Computed values

In2Hf3N4 (space group P-3m1) | DFT (r2SCAN) | density: 11.20 g/cm³ | mean distance to the nearest neighbour: 2.279 Å | lattice constant a: 3.241 Å | lattice constant c: 13.38 Å | mean distance from the In site to its 6 nearest neighbours: 2.336 Å
InAl3S4 (space group P63mc) | r2SCAN+D3(BJ) | density: 2.966 g/cm³ | mean distance to the nearest neighbour: 2.360 Å | lattice constant a: 3.625 Å | lattice constant c: 31.88 Å | mean distance from the S site to its 3 nearest neighbours: 2.360 Å
Cu3Co5 (space group Pmm2) | DFT-PBEsol | density: 9.373 g/cm³ | mean distance to the nearest neighbour: 2.418 Å | lattice constant a: 2.446 Å | lattice constant b: 8.083 Å | lattice constant c: 4.349 Å | mean distance from the Cu site to its 12 nearest neighbours: 2.487 Å
BiSbO4 (space group Cmmm) | DFT (r2SCAN) | density: 7.656 g/cm³ | mean distance to the nearest neighbour: 2.046 Å | lattice constant a: 7.138 Å | lattice constant b: 7.343 Å | lattice constant c: 3.267 Å | mean distance from the Sb site to its 4 nearest neighbours: 2.007 Å